Simulation summary

Compound, Symmetry, Case, Method, Result
Pb3Zn2Se5, "R3m, No. 160", -, rVV10, min. optical phonon freq. at Γ (imag. as negative) 18.68 cm^-1
CuBC4N4 (copper(I) tetracyanoborate), "P-43m, No. 215", (111) plane strained biaxially by +1.2%, DFT-PBEsol, E_strained − E_unstrained 0.836 meV/atom; mean in-plane stress σ_∥ (positive = tensile) 0.765 GPa